{"formula": "isolated Cu adatom on Mo(110) with 25% Ag in the top layer", "xc": "RPBE", "remark": "the same calculation in r2SCAN+rVV10 missed its lab check on metal adatoms; the added element's arrangement is assumed", "adatom adsorption energy E_ads (gas-phase atom as zero, negative if bound) [eV]": -2.989}
{"formula": "a single Mo adatom on W(110) with Ir in a quarter of its top layer", "xc": "RPBE", "remark": "the same calculation in r2SCAN+rVV10 missed its lab check on metal adatoms; the added element's arrangement is assumed", "adatom adsorption energy E_ads (gas-phase atom as zero, negative if bound) [eV]": -5.077}
{"formula": "Mo monomer on Cu(100)", "xc": "PBEsol", "remark": "the same calculation in r2SCAN+rVV10 missed its lab check on metal adatoms", "adatom adsorption energy E_ads (gas-phase atom as zero, negative if bound) [eV]": -3.159}
{"formula": "lone zirconium adatom on Zr(0001)", "xc": "PBEsol", "remark": "the same calculation in r2SCAN+rVV10 missed its lab check on metal adatoms", "adatom adsorption energy E_ads (gas-phase atom as zero, negative if bound) [eV]": -5.604}
{"formula": "Al adatom (single) on Al(111), top layer Al_3Ta in composition", "xc": "PBEsol", "remark": "the same calculation in r2SCAN+rVV10 missed its lab check on metal adatoms; the added element's arrangement is assumed", "adatom adsorption energy E_ads (gas-phase atom as zero, negative if bound) [eV]": -2.882}
{"formula": "single Co adatom on bare CoSi2(111), ending in a Si-Co-Si trilayer", "xc": "r²SCAN+rVV10", "remark": "this method missed its lab check on metal adatoms", "adatom adsorption energy E_ads (gas-phase atom as zero, negative if bound) [eV]": -5.519}
{"formula": "a single Cu adatom on Ru(0001) with Co in a quarter of its top layer", "xc": "r²SCAN+rVV10", "remark": "this method missed its lab check on metal adatoms; the added element's arrangement is assumed", "adatom adsorption energy E_ads (gas-phase atom as zero, negative if bound) [eV]": -3.570}
{"formula": "single silver adatom on Ag(111) under a 1.5% biaxial compressive strain", "xc": "RPBE", "remark": "the same calculation in r2SCAN+rVV10 missed its lab check on metal adatoms", "adatom adsorption energy E_ads (gas-phase atom as zero, negative if bound) [eV]": -1.479}
{"formula": "single Ru adatom on Rh(111) with both in-plane lattice constants reduced by 1.5%", "xc": "PBEsol", "remark": "the same calculation in r2SCAN+rVV10 missed its lab check on metal adatoms", "adatom adsorption energy E_ads (gas-phase atom as zero, negative if bound) [eV]": -5.255}
{"formula": "a single Pt adatom on one layer of pseudomorphic Pt on Ir(111)", "xc": "RPBE", "remark": "the same calculation in r2SCAN+rVV10 missed its lab check on metal adatoms; the added element's arrangement is assumed", "adatom adsorption energy E_ads (gas-phase atom as zero, negative if bound) [eV]": -3.556}
{"formula": "single Rh atom adsorbed on clean InAs(110)", "xc": "rev-vdW-DF2", "remark": "the same calculation in r2SCAN+rVV10 missed its lab check on metal adatoms; the adatom is metastable, as it's lower once it enters or rearranges the surface; it lies within the top layers, so is no ordinary adatom", "adatom adsorption energy E_ads (gas-phase atom as zero, negative if bound) [eV]": -4.545}
{"formula": "isolated copper adatom on the (0001) surface of cobalt subjected to 1.5% tensile biaxial strain", "xc": "r²SCAN+rVV10", "remark": "this method missed its lab check on metal adatoms", "adatom adsorption energy E_ads (gas-phase atom as zero, negative if bound) [eV]": -3.364}
{"formula": "a single Mo adatom on monolayer 1T-SnS2", "xc": "HSE06+D3(BJ)//r²SCAN+rVV10", "remark": "the same calculation in r2SCAN+rVV10 missed its lab check on metal adatoms; functionals disagree on its spin", "adatom adsorption energy E_ads (gas-phase atom as zero, negative if bound) [eV]": -3.769}
{"formula": "isolated molybdenum adatom on the (110) surface of tantalum subjected to 3% tensile biaxial strain", "xc": "RPBE", "remark": "the same calculation in r2SCAN+rVV10 missed its lab check on metal adatoms", "adatom adsorption energy E_ads (gas-phase atom as zero, negative if bound) [eV]": -4.762}
{"formula": "single Sn atom adsorbed on graphene", "xc": "r²SCAN+rVV10", "remark": "this method missed its lab check on metal adatoms", "adatom adsorption energy E_ads (gas-phase atom as zero, negative if bound) [eV]": -0.460}
{"formula": "a single Ga adatom on bare Si(100), with buckled dimers (p(2×2))", "xc": "rev-vdW-DF2", "remark": "the same calculation in r2SCAN+rVV10 missed its lab check on metal adatoms", "adatom adsorption energy E_ads (gas-phase atom as zero, negative if bound) [eV]": -2.731}